Simulation summary

When the gas-phase reaction In(NEt2)3 + H2O → In(NEt2)2(OH) + HNEt2 is calculated with transition-state theory on ωB97M(2)//PBE0-D3(BJ) (remark: not checked against measurements; the saddle lies below the separated products; the reactants first form a complex; the barrier from the reactants' complex may be much higher), the log10 of the rate per molecule in s⁻¹ under 100 Pa of the co-reactant (200 °C) is 6.7, the log10 of the rate per molecule in s⁻¹ under 100 Pa of the co-reactant (300 °C) is 5.8 and the log10 of the rate per molecule in s⁻¹ under 100 Pa of the co-reactant (400 °C) is 5.2.
When the gas-phase reaction Zn(NMe2)2 + H2S → Zn(NMe2)(SH) + HNMe2 is calculated with transition-state theory on ωB97M-V//PBE0-D3(BJ) (remark: not checked against measurements; the reactants first form a complex; the barrier from the reactants' complex may be much higher), the log10 of the rate per molecule in s⁻¹ under 100 Pa of the co-reactant (200 °C) is 3.8, the log10 of the rate per molecule in s⁻¹ under 100 Pa of the co-reactant (300 °C) is 3.6 and the log10 of the rate per molecule in s⁻¹ under 100 Pa of the co-reactant (400 °C) is 3.5.
We ran transition-state theory on PBE0-D3(BJ) on the gas-phase reaction W(NtBu)2(NMe2)2 + NH3 → W(NtBu)2(NH2)(NMe2) + HNMe2 (remark: not checked against measurements; the barrier from the reactants' complex may be much higher) and found that its log10 of the rate per molecule in s⁻¹ under 100 Pa of the co-reactant (200 °C) is -3.4, its log10 of the rate per molecule in s⁻¹ under 100 Pa of the co-reactant (300 °C) is -2.5 and its log10 of the rate per molecule in s⁻¹ under 100 Pa of the co-reactant (400 °C) is -1.9.
When the gas-phase reaction MoBr4 + H2 → MoHBr3 + HBr is calculated with transition-state theory on CCSD(T)//ωB97M-V (remark: not checked against measurements; oxidative addition wasn't searched), the log10 of the rate per molecule in s⁻¹ under 100 Pa of the co-reactant (200 °C) is -8.6, the log10 of the rate per molecule in s⁻¹ under 100 Pa of the co-reactant (300 °C) is -6.2 and the log10 of the rate per molecule in s⁻¹ under 100 Pa of the co-reactant (400 °C) is -4.5.
We ran transition-state theory on PBE0-D3(BJ) on the gas-phase reaction HfCp(NMe2)3 + HF → HfCpF(NMe2)2 + HNMe2 (remark: not checked against measurements; the reactants first form a complex; the barrier from the reactants' complex may be much higher) and found that its log10 of the rate per molecule in s⁻¹ under 100 Pa of the co-reactant (300 °C) is 6.3 and its log10 of the rate per molecule in s⁻¹ under 100 Pa of the co-reactant (400 °C) is 5.7.
When the gas-phase reaction Rh(EtCp)(cod) + H2 → RhH(cod) + EtCpH (cod: 1,5-cyclooctadiene) is calculated with transition-state theory on ωB97M-V//PBE0-D3(BJ) (remark: not checked against measurements; the saddle lies below the separated products; oxidative addition wasn't searched), the log10 of the rate per molecule in s⁻¹ under 100 Pa of the co-reactant (200 °C) is -14.4, the log10 of the rate per molecule in s⁻¹ under 100 Pa of the co-reactant (300 °C) is -11.2 and the log10 of the rate per molecule in s⁻¹ under 100 Pa of the co-reactant (400 °C) is -8.9.
We ran transition-state theory on ωB97M(2)//PBE0-D3(BJ) on the gas-phase reaction SiH3Me + NH3 → SiH3(NH2) + CH4 (remark: not checked against measurements; the barrier from the reactants' complex may be much higher) and found that its log10 of the rate per molecule in s⁻¹ under 100 Pa of the co-reactant (200 °C) is -20.6, its log10 of the rate per molecule in s⁻¹ under 100 Pa of the co-reactant (300 °C) is -16.4 and its log10 of the rate per molecule in s⁻¹ under 100 Pa of the co-reactant (400 °C) is -13.5.
We ran transition-state theory on PBE0-D3(BJ) on the gas-phase reaction RuF5 + SiH4 → RuHF4 + SiH3F (remark: not checked against measurements; the reactants first form a complex; oxidative addition wasn't searched; at the collision or kT/h limit) and found that its log10 of the rate per molecule in s⁻¹ under 100 Pa of the co-reactant (300 °C) is 6.8.
When the gas-phase reaction In(iPr-amd) + H2O → In(OH) + HiPr-amd (iPr-amd: N,N'-diisopropylacetamidinato) is calculated with transition-state theory on ωB97M-V//PBE0-D3(BJ) (remark: not checked against measurements; the saddle lies below the separated products; the reactants first form a complex; the barrier from the reactants' complex may be much higher), the log10 of the rate per molecule in s⁻¹ under 100 Pa of the co-reactant (200 °C) is 3.5, the log10 of the rate per molecule in s⁻¹ under 100 Pa of the co-reactant (300 °C) is 3.1 and the log10 of the rate per molecule in s⁻¹ under 100 Pa of the co-reactant (400 °C) is 2.9.
When the gas-phase reaction SiH2(NMe2)2 + NH3 → SiH(NH2)(NMe2)2 + H2 is calculated with transition-state theory on CCSD(T)//PBE0-D3(BJ) (remark: not checked against measurements; the barrier from the reactants' complex may be much higher), the log10 of the rate per molecule in s⁻¹ under 100 Pa of the co-reactant (200 °C) is -14.9, the log10 of the rate per molecule in s⁻¹ under 100 Pa of the co-reactant (300 °C) is -12.0 and the log10 of the rate per molecule in s⁻¹ under 100 Pa of the co-reactant (400 °C) is -9.9.
When the gas-phase reaction Co(acac)(CO)2 + H2 → CoH(CO)2 + Hacac (acac: acetylacetonato) is calculated with transition-state theory on ωB97M(2)//PBE0-D3(BJ) (remark: not checked against measurements; the saddle lies below the separated products; a ground state's spin is unsure; oxidative addition wasn't searched), the log10 of the rate per molecule in s⁻¹ under 100 Pa of the co-reactant (200 °C) is -9.9, the log10 of the rate per molecule in s⁻¹ under 100 Pa of the co-reactant (300 °C) is -6.3 and the log10 of the rate per molecule in s⁻¹ under 100 Pa of the co-reactant (400 °C) is -3.8.
When the gas-phase reaction SiH3Me + H2O → SiH3(OH) + CH4 is calculated with transition-state theory on CCSD(T)//PBE0-D3(BJ) (remark: not checked against measurements; the barrier from the reactants' complex may be much higher), the log10 of the rate per molecule in s⁻¹ under 100 Pa of the co-reactant (200 °C) is -18.9, the log10 of the rate per molecule in s⁻¹ under 100 Pa of the co-reactant (300 °C) is -15.0 and the log10 of the rate per molecule in s⁻¹ under 100 Pa of the co-reactant (400 °C) is -12.3.
We ran transition-state theory on ωB97M-V//PBE0-D3(BJ) on the gas-phase reaction InEt2(hmds) + NH3 → InEt(NH2)(hmds) + C2H6 (hmds: bis(trimethylsilyl)amido) (remark: not checked against measurements; the barrier from the reactants' complex may be much higher) and found that its log10 of the rate per molecule in s⁻¹ under 100 Pa of the co-reactant (200 °C) is -7.8, its log10 of the rate per molecule in s⁻¹ under 100 Pa of the co-reactant (300 °C) is -6.0 and its log10 of the rate per molecule in s⁻¹ under 100 Pa of the co-reactant (400 °C) is -4.8.
We ran transition-state theory on PBE0-D3(BJ) on the gas-phase reaction Nb(NtBu)(NEt2)3 + H2 → Nb(NtBu)H(NEt2)2 + HNEt2 (remark: not checked against measurements) and found that its log10 of the rate per molecule in s⁻¹ under 100 Pa of the co-reactant (200 °C) is -8.1, its log10 of the rate per molecule in s⁻¹ under 100 Pa of the co-reactant (300 °C) is -6.1 and its log10 of the rate per molecule in s⁻¹ under 100 Pa of the co-reactant (400 °C) is -4.7.
We ran transition-state theory on r2SCAN-D4//PBE0-D3(BJ) on the gas-phase reaction Ga(tBu)3 + H2O → Ga(tBu)2(OH) + isobutane (remark: not checked against measurements; the barrier from the reactants' complex may be much higher) and found that its log10 of the rate per molecule in s⁻¹ under 100 Pa of the co-reactant (200 °C) is -0.3, its log10 of the rate per molecule in s⁻¹ under 100 Pa of the co-reactant (300 °C) is 0.1 and its log10 of the rate per molecule in s⁻¹ under 100 Pa of the co-reactant (400 °C) is 0.5.
When the gas-phase reaction SiH3(NSi2H6) + HF → SiH3F + disilazane (NSi2H6: disilylamido) is calculated with transition-state theory on ωB97M-V//PBE0-D3(BJ) (remark: not checked against measurements; the barrier from the reactants' complex may be much higher), the log10 of the rate per molecule in s⁻¹ under 100 Pa of the co-reactant (200 °C) is -3.6, the log10 of the rate per molecule in s⁻¹ under 100 Pa of the co-reactant (300 °C) is -2.5 and the log10 of the rate per molecule in s⁻¹ under 100 Pa of the co-reactant (400 °C) is -1.6.
When the gas-phase reaction Rh(Me-amd)(C2H4)2 + H2 → RhH(C2H4)2 + HMe-amd (Me-amd: N,N'-dimethylacetamidinato) is calculated with transition-state theory on ωB97M-V//PBE0-D3(BJ) (remark: not checked against measurements; the saddle lies below the separated products; oxidative addition wasn't searched), the log10 of the rate per molecule in s⁻¹ under 100 Pa of the co-reactant (200 °C) is -5.2, the log10 of the rate per molecule in s⁻¹ under 100 Pa of the co-reactant (300 °C) is -3.8 and the log10 of the rate per molecule in s⁻¹ under 100 Pa of the co-reactant (400 °C) is -2.8.
We ran transition-state theory on r2SCAN-D4//PBE0-D3(BJ) on the gas-phase reaction SbF3 + H2O → SbF2(OH) + HF (remark: not checked against measurements; the saddle lies below the separated products; the barrier from the reactants' complex may be much higher) and found that its log10 of the rate per molecule in s⁻¹ under 100 Pa of the co-reactant (200 °C) is 0.7, its log10 of the rate per molecule in s⁻¹ under 100 Pa of the co-reactant (300 °C) is 1.0 and its log10 of the rate per molecule in s⁻¹ under 100 Pa of the co-reactant (400 °C) is 1.3.
We ran transition-state theory on PBE0-D3(BJ) on the gas-phase reaction IrCp(chd) + H2 → IrH(chd) + CpH (chd: 1,3-cyclohexadiene) (remark: not checked against measurements; the saddle lies below the separated products; oxidative addition wasn't searched) and found that its log10 of the rate per molecule in s⁻¹ under 100 Pa of the co-reactant (200 °C) is -16.3, its log10 of the rate per molecule in s⁻¹ under 100 Pa of the co-reactant (300 °C) is -11.6 and its log10 of the rate per molecule in s⁻¹ under 100 Pa of the co-reactant (400 °C) is -8.4.
When the gas-phase reaction Mo(NtBu)2(NMe2)2 + NH3 → Mo(NtBu)2(NH2)(NMe2) + HNMe2 is calculated with transition-state theory on r2SCAN-D4//PBE0-D3(BJ) (remark: not checked against measurements; the barrier from the reactants' complex may be much higher), the log10 of the rate per molecule in s⁻¹ under 100 Pa of the co-reactant (200 °C) is -2.6, the log10 of the rate per molecule in s⁻¹ under 100 Pa of the co-reactant (300 °C) is -1.7 and the log10 of the rate per molecule in s⁻¹ under 100 Pa of the co-reactant (400 °C) is -1.1.
When the gas-phase reaction MoO2Br2 + NH3 → MoO2Br(NH2) + HBr is calculated with transition-state theory on r2SCAN-D4//PBE0-D3(BJ) (remark: not checked against measurements; the barrier from the reactants' complex may be much higher), the log10 of the rate per molecule in s⁻¹ under 100 Pa of the co-reactant (200 °C) is -4.4, the log10 of the rate per molecule in s⁻¹ under 100 Pa of the co-reactant (300 °C) is -3.1 and the log10 of the rate per molecule in s⁻¹ under 100 Pa of the co-reactant (400 °C) is -2.2.
When the gas-phase reaction SiMe4 + H2O → SiMe3(OH) + CH4 is calculated with transition-state theory on ωB97M-V//PBE0-D3(BJ) (remark: not checked against measurements; the barrier from the reactants' complex may be much higher), the log10 of the rate per molecule in s⁻¹ under 100 Pa of the co-reactant (200 °C) is -19.0, the log10 of the rate per molecule in s⁻¹ under 100 Pa of the co-reactant (300 °C) is -15.1 and the log10 of the rate per molecule in s⁻¹ under 100 Pa of the co-reactant (400 °C) is -12.4.
We ran transition-state theory on ωB97M-V//PBE0-D3(BJ) on the gas-phase reaction B(OtBu)3 + HF → BF(OtBu)2 + tBuOH (remark: not checked against measurements; the barrier from the reactants' complex may be much higher) and found that its log10 of the rate per molecule in s⁻¹ under 100 Pa of the co-reactant (200 °C) is -4.3, its log10 of the rate per molecule in s⁻¹ under 100 Pa of the co-reactant (300 °C) is -3.1 and its log10 of the rate per molecule in s⁻¹ under 100 Pa of the co-reactant (400 °C) is -2.2.
We ran transition-state theory on ωB97M-V//PBE0-D3(BJ) on the gas-phase reaction RhCp(CO)2 + H2 → RhH(CO)2 + CpH (remark: not checked against measurements; the saddle lies below the separated products; oxidative addition wasn't searched) and found that its log10 of the rate per molecule in s⁻¹ under 100 Pa of the co-reactant (200 °C) is -12.9, its log10 of the rate per molecule in s⁻¹ under 100 Pa of the co-reactant (300 °C) is -10.0 and its log10 of the rate per molecule in s⁻¹ under 100 Pa of the co-reactant (400 °C) is -7.9.
When the gas-phase reaction NbF5 + SiH4 → NbHF4 + SiH3F is calculated with transition-state theory on ωB97M-V//PBE0-D3(BJ) (remark: not checked against measurements), the log10 of the rate per molecule in s⁻¹ under 100 Pa of the co-reactant (200 °C) is -5.3, the log10 of the rate per molecule in s⁻¹ under 100 Pa of the co-reactant (300 °C) is -3.8 and the log10 of the rate per molecule in s⁻¹ under 100 Pa of the co-reactant (400 °C) is -2.8.
When the gas-phase reaction SbEt3 + HF → SbEt2F + C2H6 is calculated with transition-state theory on ωB97M(2)//PBE0-D3(BJ) (remark: not checked against measurements; the barrier from the reactants' complex may be much higher), the log10 of the rate per molecule in s⁻¹ under 100 Pa of the co-reactant (200 °C) is -11.9, the log10 of the rate per molecule in s⁻¹ under 100 Pa of the co-reactant (300 °C) is -9.3 and the log10 of the rate per molecule in s⁻¹ under 100 Pa of the co-reactant (400 °C) is -7.4.
We ran transition-state theory on ωB97M-V on the gas-phase reaction SnI4 + NH3 → SnI3(NH2) + HI (remark: not checked against measurements; the saddle lies below the separated products; the barrier from the reactants' complex may be much higher) and found that its log10 of the rate per molecule in s⁻¹ under 100 Pa of the co-reactant (200 °C) is -6.3, its log10 of the rate per molecule in s⁻¹ under 100 Pa of the co-reactant (300 °C) is -4.6 and its log10 of the rate per molecule in s⁻¹ under 100 Pa of the co-reactant (400 °C) is -3.4.
We ran transition-state theory on ωB97M-V//PBE0-D3(BJ) on the gas-phase reaction Pt(acac)2 + H2 → PtH(acac) + Hacac (acac: acetylacetonato) (remark: not checked against measurements; the saddle lies below the separated products; oxidative addition wasn't searched) and found that its log10 of the rate per molecule in s⁻¹ under 100 Pa of the co-reactant (200 °C) is -9.2, its log10 of the rate per molecule in s⁻¹ under 100 Pa of the co-reactant (300 °C) is -6.5 and its log10 of the rate per molecule in s⁻¹ under 100 Pa of the co-reactant (400 °C) is -4.7.
We ran transition-state theory on PBE0-D3(BJ) on the gas-phase reaction SiH2(NMe2)2 + H2O → SiH(NMe2)2(OH) + H2 (remark: not checked against measurements; the barrier from the reactants' complex may be much higher) and found that its log10 of the rate per molecule in s⁻¹ under 100 Pa of the co-reactant (200 °C) is -10.4, its log10 of the rate per molecule in s⁻¹ under 100 Pa of the co-reactant (300 °C) is -8.2 and its log10 of the rate per molecule in s⁻¹ under 100 Pa of the co-reactant (400 °C) is -6.7.
When the gas-phase reaction InMe2Cl + NH3 → InMeCl(NH2) + CH4 is calculated with transition-state theory on r2SCAN-D4//PBE0-D3(BJ) (remark: not checked against measurements; the barrier from the reactants' complex may be much higher), the log10 of the rate per molecule in s⁻¹ under 100 Pa of the co-reactant (200 °C) is -5.1, the log10 of the rate per molecule in s⁻¹ under 100 Pa of the co-reactant (300 °C) is -3.7 and the log10 of the rate per molecule in s⁻¹ under 100 Pa of the co-reactant (400 °C) is -2.7.
When the gas-phase reaction Al(OiPr)3 + NH3 → Al(NH2)(OiPr)2 + iPrOH is calculated with transition-state theory on r2SCAN-D4//PBE0-D3(BJ) (remark: not checked against measurements; the saddle lies below the separated products; the reactants first form a complex; the barrier from the reactants' complex may be much higher), the log10 of the rate per molecule in s⁻¹ under 100 Pa of the co-reactant (200 °C) is 4.7, the log10 of the rate per molecule in s⁻¹ under 100 Pa of the co-reactant (300 °C) is 5.7 and the log10 of the rate per molecule in s⁻¹ under 100 Pa of the co-reactant (400 °C) is 5.6.
When the gas-phase reaction BiCl3 + H2O → BiCl2(OH) + HCl is calculated with transition-state theory on ωB97M-V//PBE0-D3(BJ) (remark: not checked against measurements; the saddle lies below the separated products; the barrier from the reactants' complex may be much higher), the log10 of the rate per molecule in s⁻¹ under 100 Pa of the co-reactant (200 °C) is -1.4, the log10 of the rate per molecule in s⁻¹ under 100 Pa of the co-reactant (300 °C) is -0.6 and the log10 of the rate per molecule in s⁻¹ under 100 Pa of the co-reactant (400 °C) is -0.1.